{"formula": "gaseous Mo(CO)3(NH3)", "case": "name: amminetricarbonylmolybdenum", "xc": "ωB97X-D3(BJ)", "Mo partial atomic charge (Hirshfeld) [e]": 0.37, "Hirshfeld q_min(CO ligand) [e]": -0.22, "most positive carbonyl ligand charge (Hirshfeld) [e]": -0.19, "Hirshfeld charge of the ammine ligand [e]": 0.26}